First-principles data

| Formula | Symmetry | Theory | Calculated bandgap [eV] |
|---|---|---|---|
| Ca2Cu3O5 | Cmmm | r²SCAN | 0.66 |
| SnGeVO6 | P42nm | r2SCAN+U | 1.66 |